DFT results

Formula; Symmetry; Theory; Volume [Å³ per atom]
orthorhombic NiPdRh4Zr2; Cmmm, orthorhombic; PBEsol; 15